With r2SCAN, we obtain for Ca3Lu4O9 (C2/m) a shear modulus of 65.4 GPa and a Young's modulus of 170 GPa. Calculations on SrIrPtSnSi (P4/nmm) with r2SCAN yield a shear modulus of 60 GPa and a Young's modulus of 155 GPa. With r2SCAN, we obtain for ThIrAl (P-62m) a shear modulus of 52 GPa and a Young's modulus of 137 GPa. With PBE, we obtain for TiTaCo (Fddd) a shear modulus of 39 GPa and a Young's modulus of 109 GPa. With r²SCAN+rVV10, we obtain for LaSbO3 (P21/c) a shear modulus of 29 GPa and a Young's modulus of 70 GPa. Calculations on PrNiSi2 (Cmcm) with PBE yield a shear modulus of 67 GPa and a Young's modulus of 168 GPa. Calculations on ZrIrGa (P-62m) with PBE yield a shear modulus of 50.6 GPa and a Young's modulus of 138 GPa. Calculations on K2RuCuAs2 (P-4m2) with r2SCAN yield a shear modulus of 15 GPa and a Young's modulus of 39 GPa. With r2SCAN, we obtain for Gd2ZnGeO6 (P21/c) a shear modulus of 78 GPa and a Young's modulus of 205 GPa. With r²SCAN+rVV10, we obtain for PbAlF5 (P4/nmm) a shear modulus of 46 GPa and a Young's modulus of 119 GPa. Calculations on KHgInO3 (P-1) with r2SCAN yield a shear modulus of 22 GPa and a Young's modulus of 59 GPa. Calculations on NaH (P63/mmc) with PBE yield a shear modulus of 9.5 GPa and a Young's modulus of 24 GPa. Calculations on Tl2SnTe2 (P-3m1) with r²SCAN+rVV10 yield a shear modulus of 13.4 GPa and a Young's modulus of 34.3 GPa. With r2SCAN, we obtain for TiCuSn (P63/mmc) a shear modulus of 65 GPa and a Young's modulus of 165 GPa. Calculations on Tl2PaUO6 (Fm-3m) with r²SCAN+U yield a shear modulus of 63 GPa and a Young's modulus of 165 GPa. With r²SCAN+rVV10, we obtain for multilayer Ti2CO2 MXene a shear modulus of 69 GPa and a Young's modulus of 170 GPa. Calculations on Hf2BTe MAX phase with r2SCAN yield a shear modulus of 93.1 GPa and a Young's modulus of 225 GPa. Calculations on silver(I) perrhenate (I41/a) with r2SCAN yield a shear modulus of 13 GPa and a Young's modulus of 35 GPa. Calculations on GdNi3Al2 (P6/mmm) with r2SCAN yield a shear modulus of 77 GPa and a Young's modulus of 194 GPa. Calculations on ScPdIn (P-62m) with r2SCAN yield a shear modulus of 35 GPa and a Young's modulus of 94 GPa. Calculations on Nb7Ni6 (R-3m) with PBE yield a shear modulus of 85.4 GPa and a Young's modulus of 224 GPa. With r²SCAN+rVV10, we obtain for Nd2O3 (P-3m1) a shear modulus of 51 GPa and a Young's modulus of 136 GPa. With r²SCAN+U, we obtain for rutile manganese difluoride (P42/mnm) a shear modulus of 30 GPa and a Young's modulus of 81 GPa. Measurements on MnF2 (P42/mnm) find a shear modulus of 29.99 GPa (rutile, 293 K, Hill average of single-crystal constants, pulse ultrasonic). Calculations on Cs2RbRhF6 (Fm-3m) with r2SCAN yield a shear modulus of 16 GPa and a Young's modulus of 41 GPa. Calculations on L12 ZrIr3 (Pm-3m) with PBE yield a shear modulus of 151.4 GPa and a Young's modulus of 383 GPa. Calculations on CsU2O6Cl (Cmmm) with r2SCAN yield a shear modulus of 12 GPa and a Young's modulus of 31 GPa. Calculations on MAX-phase Hf2AlC with r2SCAN yield a shear modulus of 113.9 GPa and a Young's modulus of 271 GPa. With r2SCAN, we obtain for europium digermanide (P-3m1) a shear modulus of 27.3 GPa and a Young's modulus of 70 GPa. With r2SCAN, we obtain for LiAl(CO3)2 (P-31c) a shear modulus of 46 GPa and a Young's modulus of 118 GPa. Calculations on Ba2CoNbO6 (Fm-3m) (no spin) with r²SCAN+U yield a shear modulus of 113 GPa and a Young's modulus of 278 GPa. Calculations on PbMgMn2O6 (R-3) with r²SCAN+rVV10 yield a shear modulus of 44 GPa and a Young's modulus of 106 GPa. Calculations on Pd4Au5Sn3 (P4/mmm) (no spin) with r2SCAN yield a shear modulus of 20 GPa and a Young's modulus of 58 GPa.